{"formula": "cubic CaLa12Ni6", "sg": "Im-3, no. 204", "xc": "r²SCAN", "density ρ [g cm⁻³]": 6.07}
{"formula": "tetragonal La2Rh4BiSb3", "sg": "P-4m2, no. 115", "xc": "r²SCAN", "density ρ [g cm⁻³]": 9.43}